Calculations on P on Si sites at the (211) twin boundary in C11b MoSi2 (substituting for Si 2.0 Å from the boundary plane, one solute atom per 0.85 nm²) with r2SCAN (remark: not checked against measurements) yield an E_seg relative to a substitutional site in bulk MoSi2 (negative if bound) of 0.03 eV.